{"compound": "Cu6Ge", "space_group": "R-3", "system": "(21-31) surface", "method": "r²SCAN", "surface energy per unit area [J m⁻²]": 1.28}
{"compound": "Sr24W7PO48", "space_group": "P-1", "method": "r²SCANh", "formation energy per atom [eV atom⁻¹]": -2.94}
{"compound": "Ge6SiO8", "space_group": "F-43m", "method": "r²SCAN+rVV10", "shear modulus of elasticity [GPa]": 25, "Young modulus [GPa]": 63}
{"compound": "Co8AlB15O32", "space_group": "P1", "method": "r²SCAN+U", "formation energy per atom [eV atom⁻¹]": -2.28}